Crystal; Symmetry; Method; Mixing energy relative to In₄N₂PAs and Al₄N₂PAs in the I-4 structure [meV per atom]
Al2In2N2PAs; P1; r²SCANh; -14.87